According to optB88-vdW, Sc4PdAg3 (#123) (remark: doubtful: it includes the strain energy of another functional's geometry) has an enthalpy of formation of -0.45 eV/atom.

At the r2SCAN+D3(BJ) level, YScSi (#139) shows an enthalpy of formation of -0.77 eV/atom.

At the HSE06 hybrid DFT level, wurtz-stannite Cu2CdSiS4 shows an enthalpy of formation of -0.65 eV/atom.

According to rev-vdW-DF2, ordered Mo0.5W0.5O2F2 (#12) has an enthalpy of formation of -2.45 eV/atom.